- Ag2InGaTe2Se2 (001) surface in C2, #5: r2SCAN+rVV10 surface energy σ 0.7 J/m2
- ordered inverse spinel dizinc titanate (103) surface: r²SCAN surface energy σ 1.2 J/m2
- stannite-type CZSiS (102) surface: r²SCAN surface energy σ 0.6 J/m2
- HgZn3O4 in Pm, (110) surface: r²SCAN surface energy σ 0.8 J/m2
- Ag3AuS2 (13-41) surface in R-3m, #166: r²SCAN surface energy σ 0.2 J/m2
- Hf3Zr2Si4 (102) surface in P41212, #92: r²SCAN surface energy σ 2.2 J/m2
- Cs2SnP2 in Ibam, (130) surface: r2SCAN+rVV10 surface energy σ 0.3 J/m2
- Nb3WMo6 in P21/m, (102) surface: r²SCAN surface energy σ 3.2 J/m2
- GdFe2SiC (111) surface in Cmcm, #63: r²SCAN surface energy σ 2.0 J/m2
- PrPdSn (101) surface in Pnma, #62: r²SCAN surface energy σ 0.9 J/m2
- LuAG (lutetium aluminum garnet), (110) surface: r²SCAN surface energy σ 2.4 J/m2
- Lu2Ir3B6 (110) surface in Cmmm, #65: r²SCAN surface energy σ 2.1 J/m2